Calculated properties

MgHg$_{4}$Te$_{5}$ (space group F222), Al$_{\mathrm{Hg}}$ (site 1 of 2), on 1 of 12 sublattice sites / PBEsol / substitution energy: -0.03 eV
In$_{3}$Al$_{2}$As$_{5}$ (space group R3m), Hg$_{\mathrm{In}}$ (site 2 of 3), on 1 of 12 sublattice sites / r2SCAN / substitution energy: 1.44 eV
InGa2PAs2 (space group P3m1), Cd substituting for Ga (next to 1 As and 3 P), 1 in 8 / PW91 (remark: doubtful: it includes the strain energy of another functional's geometry) / substitution energy: 0.76 eV
GeSi$_{5}$C$_{6}$ (space group P3m1), B$_{\mathrm{C}}$ (site 5 of 6), on 1 of 24 sublattice sites / PBE (remark: doubtful: it includes the strain energy of another functional's geometry) / substitution energy: 1.93 eV